Calculations on a Ga dopant on a Si site in nickel orthosilicate spinel (1/4 substitution) with PBEsol yield a substitution energy of 2.84 eV. With SevenNet-l3i5 (machine-learned potential), we obtain for Hf substituting for Zr in Zr4Co7Si6 in Im-3m (1 in 8) a substitution energy of 0.01 eV.